At the optB86b-vdW on r2SCAN geometries level, nickel interstitial migration in Ti (P6_3/mmc, #194) (remark: not checked against measurements) shows a dissolution energy of Ni at the rate-limiting saddle point (reference: bulk nickel) of 1.24 eV.